[PBEsol] Ba2SrSn3O9 in Cmmm: mass per unit volume = 6.904 g cm⁻³, average nearest-neighbor distance = 2.215 Å, length of lattice vector a = 5.807 Å, b-axis length = 17.41 Å, c-axis length = 4.104 Å, mean distance between the tin site and the 6 closest atoms = 2.052 Å
[MS2] L12 Fe3Ge: total magnetic moment per atom = 1.6 μ_B/atom; vs measured: saturation moment per atom = 1.65 μB (cubic L1_2 (ε1), 0 K)
[LDA] WMoSTe3 in P3m1, +2% uniaxial strain along [11-20] (remark: doubtful: the gap is so narrow that the bands may be inverted): harmonic mean of the directional hole effective masses = 0.968 m_e
[HSEsol] In3ScO6 in R3: computed band gap = 3.7 eV
[PET-OMat-S+D3(BJ) (machine-learned potential)] Al2PAs in Pm: G_Hill = 42.65 GPa, Hill Young's modulus E_H = 108.8 GPa, Voigt-Reuss-Hill Poisson ratio ν_VRH = 0.275, calculated Vickers hardness (empirical relation) = 6.439 GPa, polycrystalline P-wave velocity = 6.670 km/s, transverse elastic wave velocity in the polycrystal = 3.713 km/s
[rVV10] K2CdZnP2 in P-6m2: average volume per atom = 27 A^3/atom
[PBEsol] PtPdNi2Ge4 in Pm, -3.6% uniaxial strain along [010]: first-shell Pt bond distance (max.) = 2.957 Å, mean lateral strain ε_lat = 1.517 %
[PET-OMat-S (machine-learned potential)] Si3C2Ge in P3m1 (remark: doubtful: it includes the strain energy of another functional's geometry): formation energy from the elements = 0.1 eV atom⁻¹
[PBEsol] HfZrTi2O8 in C222, +1.5% uniaxial strain along [010]: computed band gap = 2.3 eV
[rSCAN] indium monotelluride (InTe), freestanding sheet: ionization potential = 5.7 eV
[LDA] Li2NbSbO6 in R3: formation energy from the elements = -2.4 eV atom⁻¹
[r2SCAN+D3(BJ)] AlGa3O6 in R3, +3% biaxial strain in the (0001) plane, other dimensions held: conduction-band effective mass = 0.25 m_e